Calculated properties

crystal	space group	theory	result
trigonal LiNbO₃	-	the study of doping limits (r²SCAN, against HSE06's band edges)	n-type doping limit below the conduction band minimum 0.47 eV; p-type doping limit above the VBM 2.11 eV; lower of the n-type and p-type doping limits 0.47 eV
Cu2 Ge1 Hg1 Se2 Te2	C2	the study of doping limits (r²SCAN+rVV10, against HSE06's band edges)	n-type doping limit below the conduction band minimum 0.02 eV; p-type doping limit above the VBM -0.13 eV
Mg1 Na2 Te2	Ibam	the study of doping limits (r²SCAN, against HSE06's band edges)	n-type doping limit below the conduction band minimum 0.337 eV
Bi1 S6 Sc3	P2₁/m	the study of doping limits (r²SCAN+rVV10, against HSE06's band edges)	n-type doping limit below the conduction band minimum 0.77 eV; p-type doping limit above the VBM 0.33 eV; higher of the two doping limits, each measured into the gap from its band edge 0.77 eV
Ba2ZnN2	I4/mmm	the study of doping limits (r²SCAN, against HSE06's band edges)	n-type doping limit below the conduction band minimum -0.73 eV; p-type doping limit above the VBM 0.94 eV; higher of the two doping limits, each measured into the gap from its band edge 0.94 eV
Ca3 Se4 Sn1	P4/mmm	the study of doping limits (r²SCAN+rVV10, against HSE06's band edges)	n-type doping limit below the conduction band minimum 0.50 eV; p-type doping limit above the VBM -1.07 eV
B2 Ge1 O6 Sr1	R-3	the study of doping limits (r²SCAN, against HSE06's band edges)	n-type doping limit below the conduction band minimum 1.359 eV; p-type doping limit above the VBM 1.57 eV
scheelite-type SrMoO₄	-	the study of doping limits (r²SCAN+rVV10, against HSE06's band edges)	n-type doping limit below the conduction band minimum -0.29 eV; p-type doping limit above the VBM 0.93 eV
Hg1 Se2 Te1	C2/m	the study of doping limits (r²SCAN+rVV10, against HSE06's band edges)	n-type doping limit below the conduction band minimum 0.34 eV; p-type doping limit above the VBM -0.24 eV
CuInSeS	I212121	the study of doping limits (r²SCAN+rVV10, against HSE06's band edges)	n-type doping limit below the conduction band minimum -0.143 eV; p-type doping limit above the VBM -0.19 eV
In2 P4 Sr3	Pnnm	the study of doping limits (r²SCAN, against HSE06's band edges)	n-type doping limit below the conduction band minimum -0.49 eV; p-type doping limit above the VBM -0.19 eV; lower of the n-type and p-type doping limits -0.49 eV
Na2 O3 Zr1	C2/m	the study of doping limits (r²SCAN, against HSE06's band edges)	n-type doping limit below the conduction band minimum 0.55 eV